Calculated properties

r²SCAN run on BeCdGe₂As₄ [I4̄, no. 82] finished: one-dimensional root-mean-square displacement of cadmium at 0 K = 4.3 pm, one-dimensional root-mean-square displacement of cadmium at 300 K = 10.8 pm
r²SCAN run on 1:2 ordered perovskite barium magnesium niobium oxide finished: one-dimensional root-mean-square displacement of oxygen at 0 K = 5.8 pm, one-dimensional root-mean-square displacement of oxygen at 300 K = 8.2 pm, one-dimensional root-mean-square displacement of magnesium at 0 K = 5.0 pm, one-dimensional root-mean-square displacement of magnesium at 300 K = 7.1 pm, one-dimensional root-mean-square displacement of niobium at 0 K = 3.1 pm, one-dimensional root-mean-square displacement of niobium at 300 K = 5.6 pm
r²SCAN run on wurtz-stannite Cu₂CdSiSe₄ finished: one-dimensional root-mean-square displacement of cadmium at 0 K = 4.7 pm, one-dimensional root-mean-square displacement of cadmium at 300 K = 13.1 pm
r²SCAN run on B-tantalum(V) oxide finished: one-dimensional root-mean-square displacement of oxygen at 0 K = 5.4 pm, one-dimensional root-mean-square displacement of oxygen at 300 K = 7.7 pm, one-dimensional root-mean-square displacement of tantalum at 0 K = 2.7 pm, one-dimensional root-mean-square displacement of tantalum at 300 K = 6.0 pm
r²SCAN run on Mg6GeO8 [Fm-3m] finished: one-dimensional root-mean-square displacement of oxygen at 0 K = 5.0 pm, one-dimensional root-mean-square displacement of oxygen at 300 K = 6.3 pm, one-dimensional root-mean-square displacement of magnesium at 0 K = 4.8 pm, one-dimensional root-mean-square displacement of magnesium at 300 K = 6.6 pm, one-dimensional root-mean-square displacement of germanium at 0 K = 3.2 pm, one-dimensional root-mean-square displacement of germanium at 300 K = 5.0 pm
r²SCAN run on Ga₃AlO₆ [P1̄, no. 2] finished: one-dimensional root-mean-square displacement of oxygen at 0 K = 5.1 pm, one-dimensional root-mean-square displacement of oxygen at 300 K = 7.0 pm, one-dimensional root-mean-square displacement of aluminum at 0 K = 4.3 pm, one-dimensional root-mean-square displacement of aluminum at 300 K = 6.1 pm, one-dimensional root-mean-square displacement of gallium at 0 K = 3.5 pm, one-dimensional root-mean-square displacement of gallium at 300 K = 6.2 pm
r²SCAN run on SrTaSbO₆ [P3̄1c, no. 163] finished: one-dimensional root-mean-square displacement of tantalum at 0 K = 3.1 pm, one-dimensional root-mean-square displacement of tantalum at 300 K = 8.4 pm
r²SCAN run on Al4SiC4 [P63mc] finished: one-dimensional root-mean-square displacement of carbon at 0 K = 5.0 pm, one-dimensional root-mean-square displacement of carbon at 300 K = 6.1 pm, one-dimensional root-mean-square displacement of aluminum at 0 K = 4.5 pm, one-dimensional root-mean-square displacement of aluminum at 300 K = 6.3 pm, one-dimensional root-mean-square displacement of silicon at 0 K = 4.1 pm, one-dimensional root-mean-square displacement of silicon at 300 K = 5.5 pm
r²SCAN run on Te₂SO₇ [Pmn2₁, no. 31] finished: one-dimensional root-mean-square displacement of oxygen at 0 K = 6.4 pm, one-dimensional root-mean-square displacement of oxygen at 300 K = 12.5 pm, one-dimensional root-mean-square displacement of sulfur at 0 K = 4.5 pm, one-dimensional root-mean-square displacement of sulfur at 300 K = 10.4 pm, one-dimensional root-mean-square displacement of tellurium at 0 K = 3.6 pm, one-dimensional root-mean-square displacement of tellurium at 300 K = 9.7 pm
r²SCAN run on Ag₂CdGeS₄ [Pna2₁, no. 33] finished: one-dimensional root-mean-square displacement of cadmium at 0 K = 4.9 pm, one-dimensional root-mean-square displacement of cadmium at 300 K = 14.8 pm
r²SCAN run on wurtz-stannite Cu₂CdSiS₄ finished: one-dimensional root-mean-square displacement of silicon at 0 K = 4.7 pm, one-dimensional root-mean-square displacement of silicon at 300 K = 8.4 pm, one-dimensional root-mean-square displacement of sulfur at 0 K = 5.0 pm, one-dimensional root-mean-square displacement of sulfur at 300 K = 9.4 pm, one-dimensional root-mean-square displacement of copper at 0 K = 5.4 pm, one-dimensional root-mean-square displacement of copper at 300 K = 12.4 pm
r²SCAN run on buetschliite (K₂Ca(CO₃)₂) finished: one-dimensional root-mean-square displacement of carbon at 0 K = 5.4 pm, one-dimensional root-mean-square displacement of carbon at 300 K = 9.6 pm, one-dimensional root-mean-square displacement of oxygen at 0 K = 6.9 pm, one-dimensional root-mean-square displacement of oxygen at 300 K = 12.7 pm, one-dimensional root-mean-square displacement of potassium at 0 K = 6.1 pm, one-dimensional root-mean-square displacement of potassium at 300 K = 12.8 pm
r²SCAN run on Sr₃AlO₄F [I4/mcm, no. 140] finished: one-dimensional root-mean-square displacement of oxygen at 0 K = 6.3 pm, one-dimensional root-mean-square displacement of oxygen at 300 K = 10.4 pm, one-dimensional root-mean-square displacement of fluorine at 0 K = 6.6 pm, one-dimensional root-mean-square displacement of fluorine at 300 K = 12.4 pm, one-dimensional root-mean-square displacement of aluminum at 0 K = 4.3 pm, one-dimensional root-mean-square displacement of aluminum at 300 K = 6.6 pm
r²SCAN run on rock-salt calcium monosulfide [Fm3̄m, no. 225] finished: one-dimensional root-mean-square displacement of sulfur at 0 K = 5.2 pm, one-dimensional root-mean-square displacement of sulfur at 300 K = 8.9 pm, one-dimensional root-mean-square displacement of calcium at 0 K = 5.0 pm, one-dimensional root-mean-square displacement of calcium at 300 K = 9.1 pm
r²SCAN run on wurtzite gallium monophosphide [P6₃mc, no. 186] finished: one-dimensional root-mean-square displacement of phosphorus at 0 K = 4.6 pm, one-dimensional root-mean-square displacement of phosphorus at 300 K = 7.8 pm, one-dimensional root-mean-square displacement of gallium at 0 K = 4.1 pm, one-dimensional root-mean-square displacement of gallium at 300 K = 8.2 pm
r²SCAN run on double perovskite barium indium tantalate finished: one-dimensional root-mean-square displacement of tantalum at 0 K = 2.6 pm, one-dimensional root-mean-square displacement of tantalum at 300 K = 5.1 pm